Calculated properties

crystal & symmetry & theory & average DOS within approximately ±0.4 eV of the Fermi level [states/eV per atom] \\
\hline
KGe6 & #63 & HSE & 0.275 \\